Computed values

melt-quenched amorphous InGaZnO₄ (quench rate 270 K/ps), O atom (bonded to 1 In, 1 Ga and 1 Zn; 3.12 Å from the defect) at an O vacancy (charge +2; the missing O was bonded to 1 In, 1 Ga and 1 Zn; nearest metals In at 2.6 Å, Zn at 2.7 Å, Zn at 2.8 Å, Ga at 2.9 Å and In at 3.1 Å) by DFT (r2SCAN) (remark: such values missed their lab check; a learned potential made the glass; includes a lasting rearrangement of the glass) → quadrupole coupling C_Q of ¹⁷O 5.04 MHz, field-gradient asymmetry η 0.14